| formula | space group | system | method | remark | result | measured |
|---|---|---|---|---|---|---|
| MnRu3Al2 | #123 | - | PBEsol | not the ground state | density 8.785 g/cm³; mean distance to the nearest neighbour 2.546 Å; lattice constant a 2.951 Å; lattice constant c 8.945 Å; mean distance from the Ru site to its first shell of neighbours 2.694 Å | - |
| MoSeTe | #12 | - | r²SCAN+D3(BJ) | - | density 7.144 g/cm³; mean distance to the nearest neighbour 2.605 Å; lattice constant a 14.79 Å; lattice constant b 3.334 Å; lattice constant c 6.279 Å; β of the conventional cell 114.7 ° | - |
| Mn8CoNi3Al4 | #215 | ε_[110] = +0.8%, uniaxial | PBEsol | doubtful | density 7.057 g/cm³; mean distance to the nearest neighbour 2.455 Å; shortest distance from Co to its first shell of neighbours 2.445 Å; longest distance from Co to its first shell of neighbours 2.466 Å; mean transverse strain -0.285 % | - |
| La3Co7Pd2 | #166 | - | r2SCAN | - | density 8.687 g/cm³; mean distance to the nearest neighbour 2.640 Å; lattice constant a 5.032 Å; lattice constant c 27.25 Å; mean distance from the Co site to its first shell of neighbours 2.603 Å | - |
| Sr2Zr2N5 | #123 | - | r2SCAN | - | density 4.803 g/cm³; mean distance to the nearest neighbour 2.253 Å; lattice constant a 4.095 Å; lattice constant c 8.819 Å; mean distance from the Sr site to its first shell of neighbours 3.155 Å | - |
| PtNi2Ge | #119 | - | r2SCAN | - | density 12.78 g/cm³; mean distance to the nearest neighbour 2.588 Å; lattice constant a 3.741 Å; lattice constant c 7.153 Å; mean distance from the Ge site to its 12 nearest neighbours 2.607 Å | - |
| MnAg5Al | #123 | - | PBEsol | - | density 8.552 g/cm³; mean distance to the nearest neighbour 2.658 Å; lattice constant a 4.262 Å; lattice constant c 6.642 Å; mean distance from the Ag site to its first shell of neighbours 2.865 Å | - |
| Ce5P4S | Immm | - | PBEsol | - | density 6.158 g/cm³; mean distance to the nearest neighbour 2.845 Å; lattice constant a 4.030 Å; lattice constant b 5.694 Å; lattice constant c 20.13 Å; mean distance from the Ce site to its 6 nearest neighbours 2.848 Å | - |
| Bi2Te3-type indium sesquitelluride | - | - | r²SCAN+D3(BJ) | - | density 6.593 g/cm³; mean distance to the nearest neighbour 2.933 Å; lattice constant a 4.270 Å; lattice constant c 29.30 Å; mean distance from the Te site to its first shell of neighbours 3.013 Å | a = 4.27, c = 29.65 Å (tetradymite type, high-pressure phase); In2Te3 (F-43m): density = 5.8 g/cm³ |
| Mn2Ni3AlS8 | #166 | - | r2SCAN | - | density 3.972 g/cm³; mean distance to the nearest neighbour 2.337 Å; lattice constant a 6.967 Å; lattice constant c 16.99 Å; mean distance from the Ni site to its 6 nearest neighbours 2.335 Å | - |
| ordered GaTe0.5Se0.5 | #156 | P3m1 ordered phase, 33% dissimilar pairs | HSE06+D3 | - | density 5.140 g/cm³; mean distance to the nearest neighbour 2.506 Å; lattice constant a 3.924 Å; lattice constant c 33.53 Å | - |
| V2WO8 | #1 | P1 ordered phase, 75% dissimilar pairs | r2SCAN | - | density 4.910 g/cm³; mean distance to the nearest neighbour 1.723 Å; lattice constant a 5.370 Å; lattice constant b 5.390 Å; lattice constant c 9.871 Å | - |
| Al2Ga2NAs3 | #156 | - | r2SCAN | - | density 4.532 g/cm³; mean distance to the nearest neighbour 2.247 Å; lattice constant a 3.828 Å; lattice constant c 12.48 Å; mean distance from the Al site to its first shell of neighbours 2.296 Å | - |
| Fe2NiZnC | #123 | - | PBEsol | - | density 7.953 g/cm³; mean distance to the nearest neighbour 2.013 Å; lattice constant a 3.707 Å; lattice constant c 3.765 Å; mean distance from the C site to its 6 nearest neighbours 1.863 Å | - |
| SrAsF | Cmcm | - | r2SCAN | - | density 4.831 g/cm³; mean distance to the nearest neighbour 2.466 Å; lattice constant a 4.208 Å; lattice constant b 13.89 Å; lattice constant c 4.270 Å; mean distance from the Sr site to its 4 nearest neighbours 2.507 Å | - |
| Ti5Ag3 | P4/mmm | - | PBEsol | - | density 7.055 g/cm³; mean distance to the nearest neighbour 2.815 Å; lattice constant a 2.872 Å; lattice constant c 16.06 Å; mean distance from the Ag site to its 12 nearest neighbours 2.882 Å | - |
| cubic perovskite sodium metaniobate | - | - | PBEsol | - | density 4.435 g/cm³; mean distance to the nearest neighbour 2.136 Å; lattice constant a 3.944 Å; mean distance from the Nb site to its 6 nearest neighbours 1.972 Å | a = 3.9 Å (perovskite (E2_1), indexed as cubic perovskite type); NaNbO3 (orthorhombic, Pbcm): density = 4.55 g/cm³ |
| ordered Mg0.5Cd0.25Zn0.25S | #156 | - | HSE06 | - | density 3.250 g/cm³; mean distance to the nearest neighbour 2.426 Å; lattice constant a 4.000 Å; lattice constant c 13.08 Å; mean distance from the Cd site to its 4 nearest neighbours 2.520 Å | - |
| Sc6ZnS2 | P-62c | - | r2SCAN | - | density 3.866 g/cm³; mean distance to the nearest neighbour 2.755 Å; lattice constant a 7.288 Å; lattice constant c 7.457 Å | - |
| GaSb | Fm-3m | - | r2SCAN | - | density 6.721 g/cm³; mean distance to the nearest neighbour 2.871 Å; lattice constant a 5.741 Å; mean distance from the Sb site to its 6 nearest neighbours 2.871 Å | GaSb (zincblende, F-43m): density = 5.62 g/cm³ |
| LaMoSbO6 | P312 | - | PBEsol | - | density 5.832 g/cm³; mean distance to the nearest neighbour 2.026 Å; lattice constant a 5.459 Å; lattice constant c 4.993 Å; mean distance from the Mo site to its 6 nearest neighbours 1.948 Å | - |
| Hf3AuN | #221 | (110) biaxial strain, ε = +2% | r2SCAN | - | density 14.37 g/cm³; mean distance to the nearest neighbour 2.375 Å; shortest distance from N to its first shell of neighbours 2.196 Å; longest distance from N to its first shell of neighbours 2.237 Å; strain normal to the (110) plane -1.706 % | - |
| KSrSiO3F | P-6m2 | - | PBEsol | - | density 2.913 g/cm³; mean distance to the nearest neighbour 1.965 Å; lattice constant a 5.635 Å; lattice constant c 4.599 Å; mean distance from the Si site to its 3 nearest neighbours 1.578 Å | - |
| Fe3Ag5CoNi | Pm | - | PBEsol | - | density 9.806 g/cm³; mean distance to the nearest neighbour 2.613 Å; lattice constant a 5.919 Å; lattice constant b 3.960 Å; lattice constant c 5.956 Å; β of the conventional cell 90.05 ° | - |